When ZrSiSe (P4/nmm, #129) is calculated with PBEsol, the elastic tensor component C13 is 78.40 GPa and the elastic tensor component C44 is 88.94 GPa.
When Cd2Zn2S3Se (P3m1) is calculated with r2SCAN, the elastic tensor component C13 is 43.53 GPa, the elastic tensor component C33 is 118.6 GPa, the elastic tensor component C44 is 18.46 GPa, the polycrystalline Poisson's ratio ν (Hill average) is 0.344, the polycrystalline longitudinal elastic wave velocity v_l is 4.461 km/s and the polycrystalline transverse sound velocity is 2.178 km/s.
We ran r2SCAN on HfTiN2 (P4/mmm) and found that its elastic tensor component C13 is 124.0 GPa, its elastic tensor component C33 is 609.9 GPa, its elastic tensor component C44 is 148.1 GPa, its polycrystalline Poisson's ratio ν (Hill average) is 0.236, its polycrystalline longitudinal elastic wave velocity v_l is 7.270 km/s and its polycrystalline transverse sound velocity is 4.272 km/s.
We ran PBEsol on AlB2-type TaB2 and found that its elastic tensor component C13 is 210.7 GPa, its elastic tensor component C33 is 483.4 GPa, its elastic tensor component C44 is 232.8 GPa, its polycrystalline Poisson's ratio ν (Hill average) is 0.225, its polycrystalline longitudinal elastic wave velocity v_l is 6.989 km/s and its polycrystalline transverse sound velocity is 4.165 km/s.
We ran r2SCAN on ordered InCl0.5I0.5 (P4/mmm, #123) and found that its elastic tensor component C13 is 6.88 GPa, its elastic tensor component C33 is 38.26 GPa, its elastic tensor component C44 is 1.58 GPa and its polycrystalline Poisson's ratio ν (Hill average) is 0.364.
We ran PBE on CuAu-ordered In0.5Ga0.5Sb (remark: doubtful) and found that its elastic tensor component C13 is 29.48 GPa, its elastic tensor component C33 is 62.80 GPa and its elastic tensor component C44 is 28.79 GPa.
When Mg4TiSiO8 (P3m1, #156) is calculated with PBEsol, the elastic tensor component C13 is 69.00 GPa, the elastic tensor component C33 is 314.9 GPa, the elastic tensor component C44 is 55.80 GPa, the polycrystalline Poisson's ratio ν (Hill average) is 0.289, the polycrystalline longitudinal elastic wave velocity v_l is 7.640 km/s and the polycrystalline transverse sound velocity is 4.160 km/s.
We ran PBE on HfSiC2 (P3m1, #156) and found that its elastic tensor component C13 is 100.7 GPa, its elastic tensor component C33 is 336.8 GPa, its elastic tensor component C44 is 14.05 GPa and its polycrystalline Poisson's ratio ν (Hill average) is 0.370.
We ran PBEsol on ZrSn3S8 (R-3m, #166) and found that its elastic tensor component C13 is 20.68 GPa, its elastic tensor component C33 is 79.66 GPa, its elastic tensor component C44 is 22.29 GPa, its polycrystalline Poisson's ratio ν (Hill average) is 0.247, its polycrystalline longitudinal elastic wave velocity v_l is 4.155 km/s and its polycrystalline transverse sound velocity is 2.407 km/s.
We ran PBE+D3(BJ) on ordered GaTe0.25Se0.75 (P3m1, #156) and found that its elastic tensor component C13 is 11.70 GPa, its elastic tensor component C33 is 35.96 GPa, its elastic tensor component C44 is 11.66 GPa and its polycrystalline Poisson's ratio ν (Hill average) is 0.234.
When ordered Sc0.5Al0.5N (P4/mmm, #123) is calculated with PBEsol, the elastic tensor component C13 is 133.1 GPa, the elastic tensor component C33 is 404.6 GPa and the elastic tensor component C44 is 202.2 GPa.
We ran PBE on Al6P2NAs3 (P31m, #157) and found that its elastic tensor component C13 is 40.30 GPa, its elastic tensor component C33 is 175.5 GPa, its elastic tensor component C44 is 37.80 GPa, its polycrystalline Poisson's ratio ν (Hill average) is 0.266, its theoretical Vickers hardness (H_v, empirical model) is 6.999 GPa and its polycrystalline longitudinal elastic wave velocity v_l is 6.713 km/s.